DFT results

1. AgNi₂S₃ (space group No. 164): r2SCAN meta-GGA rigidity modulus 26.1 GPa, Young's modulus 69.9 GPa, ν 0.34, theoretical density 5.47 g/cm^3, bulk modulus (K) 70.8 GPa, universal anisotropy index A^U 1.9
2. TaNi2P2 (space group P-3m1): r2SCAN meta-GGA rigidity modulus 67.5 GPa, Young's modulus 182 GPa, ν 0.35, theoretical density 8.93 g/cm^3, bulk modulus (K) 203 GPa, universal anisotropy index A^U 0.71
3. YbPdZn (space group No. 62): r2SCAN meta-GGA rigidity modulus 24.9 GPa, Young's modulus 67.8 GPa, ν 0.36, theoretical density 9.92 g/cm^3, bulk modulus (K) 82.9 GPa, universal anisotropy index A^U 1.4
4. La₂Ti₂O₇ (space group No. 4): r2SCAN meta-GGA rigidity modulus 69.2 GPa, Young's modulus 179 GPa, ν 0.29, theoretical density 5.76 g/cm^3, bulk modulus (K) 137 GPa, universal anisotropy index A^U 0.92 [measured: density 5.6 g/cm³]
5. FeCo₆ (space group No. 12): r2SCAN meta-GGA rigidity modulus 110 GPa, Young's modulus 279 GPa, ν 0.27, theoretical density 8.76 g/cm^3, bulk modulus (K) 204 GPa, universal anisotropy index A^U 1.0
6. Y₃Ag₃Ge₂Si (space group No. 189): r2SCAN meta-GGA rigidity modulus 58.8 GPa, Young's modulus 145 GPa, ν 0.24, theoretical density 6.91 g/cm^3, bulk modulus (K) 92.4 GPa, universal anisotropy index A^U 0.07
7. Y3Mg8 (space group R-3m): r2SCAN meta-GGA rigidity modulus 27.8 GPa, Young's modulus 68.4 GPa, ν 0.23, theoretical density 2.79 g/cm^3, bulk modulus (K) 42.1 GPa, universal anisotropy index A^U 1.3
8. BaCa₂MoO₆ (space group No. 148): r2SCAN meta-GGA rigidity modulus 42.4 GPa, Young's modulus 109 GPa, ν 0.28, theoretical density 4.10 g/cm^3, bulk modulus (K) 79.6 GPa, universal anisotropy index A^U 0.96
9. Ni₅(SeO₃)₄Br₂ (space group No. 2): r²SCAN+U rigidity modulus 30.4 GPa, Young's modulus 77.7 GPa, ν 0.28, theoretical density 4.72 g/cm^3, bulk modulus (K) 54.5 GPa, universal anisotropy index A^U 1.0
10. YRhPdGe₂ (space group No. 119): r2SCAN meta-GGA rigidity modulus 46.4 GPa, Young's modulus 125 GPa, ν 0.34, theoretical density 8.32 g/cm^3, bulk modulus (K) 131 GPa, universal anisotropy index A^U 0.35
11. YZrRuIr (space group No. 99): r2SCAN meta-GGA rigidity modulus 61.7 GPa, Young's modulus 164 GPa, ν 0.33, theoretical density 10.5 g/cm^3, bulk modulus (K) 158 GPa, universal anisotropy index A^U 0.03
12. Y₂Ni₃RuSi₄ (space group No. 115): r2SCAN meta-GGA rigidity modulus 89.6 GPa, Young's modulus 226 GPa, ν 0.26, theoretical density 6.27 g/cm^3, bulk modulus (K) 157 GPa, universal anisotropy index A^U 0.10